According to rev-vdW-DF2//r2SCAN+rVV10, the reaction [C5H7O2]* + Ru(PhEt)(Et-chd) → [C5H7O2]Ru(PhEt)* + Et-chd (Ru(PhEt)(Et-chd) = (1-ethyl-1,4-cyclohexadiene)(ethylbenzene)ruthenium) at a full inhibitor layer of acetylacetone (enol) (bound by Hacac + NH2* → C5H7O2* + NH3; 3.4 per nm²) on a-Si3N4 with 4.3 NH2/nm² and 4.3 NH/nm² (1.16 nm² cell) (remark: not checked against measurements; from a constrained structure, not a true saddle; its edge-sharing tetrahedra may be unusually reactive; one patch of a glass that a learned potential made; the products lie above the transition state; the slab has a lower form) has an E_TS relative to the separated reactants of 1.40 eV.
According to ωB97M-V//r2SCAN+rVV10, the reaction O-H* + Hf(NO3)4 → O-Hf(NO3)3* + HNO3 at a full inhibitor layer of acetic acid (bound by AcOH + OH* → C2H3O2* + H2O; 3.4 per nm²), less one molecule per cell, on amorphous SiO2 surface with an OH density of 4.1 nm⁻² (1.45 nm² cell) (remark: not checked against measurements; one patch of a glass that a learned potential made; the slab has a lower form) has an E_TS relative to the separated reactants of -0.59 eV, an activation barrier from the adsorbed state of 0.91 eV, a TS energy on the inhibited surface relative to that on the uninhibited surface, each at its best site of -0.03 eV, a reaction energy before product desorption, relative to the separated reactants of -0.67 eV and a reaction energy to the fully separated products, referenced to the separated reactants of -0.06 eV.
According to optB88-vdW//r2SCAN+rVV10, the reaction [C2H3O2]* + HfI4 → I* + [C2H3O2]HfI3* at a full inhibitor layer of acetic acid (bound by AcOH → C2H3O2* + ½ H2; 7.6 per nm²) on bare Ru(0001) slab (1.57 nm² cell) (remark: not checked against measurements) has an E_TS relative to the separated reactants of 1.28 eV and an activation barrier from the adsorbed state of 1.90 eV.
At the optB88-vdW//r2SCAN+rVV10 level, the reaction HfCp(NMe2)3 → Hf(C5H5)(NMe2)2* + NMe2* (HfCp(NMe2)3 = (cyclopentadienyl)tris(dimethylamido)hafnium) at a full inhibitor layer of 1-hexyne (bound by BuCCH → C6H9* + ½ H2; 5.4 per nm²) on bare W(110) slab (1.48 nm² cell) (remark: not checked against measurements; from a constrained structure, not a true saddle) shows an E_TS relative to the separated reactants of 9.10 eV, an activation barrier from the adsorbed state of 9.93 eV and a TS energy on the inhibited surface relative to that on the uninhibited surface, each at its best site of 11.33 eV.
According to rev-vdW-DF2//r2SCAN+rVV10, the reaction O-[C4H12NSi]* + Hf(MeCp)2Me(OMe) → O-Hf(MeCp)2(OMe)* + [C4H12NSi]Me (Hf(MeCp)2Me(OMe) = methoxo(methyl)bis(methylcyclopentadienyl)hafnium) at a full inhibitor layer of bis(dimethylamino)dimethylsilane (bound by SiMe2(NMe2)2 + H* → SiC4H12N* + C2H7N; 1.7 per nm²), less one molecule per cell, on amorphous HfO2 surface with an OH density of 6.7 nm⁻² (1.19 nm² cell) (remark: not checked against measurements; an unconfirmed saddle; one patch of a glass that a learned potential made; other bonds change too) has an E_TS relative to the separated reactants of 1.74 eV and an activation barrier from the adsorbed state of 2.97 eV.
According to optB88-vdW//r2SCAN+rVV10, the reaction [C6H5N]H* + Ru(EtCp)2 → [C6H5N]Ru(EtCp)* + EtCpH (Ru(EtCp)2 = bis(ethylcyclopentadienyl)ruthenium) at a full inhibitor layer of aniline (bound by aniline + OH* → C6H6N* + H2O; 4.5 per nm²), less one molecule per cell, on amorphous Al2O3 surface with an OH density of 7.2 nm⁻² (1.11 nm² cell) (remark: not checked against measurements; a higher saddle may lie on the way; one patch of a glass that a learned potential made; the slab has a lower form) has an E_TS relative to the separated reactants of 2.85 eV.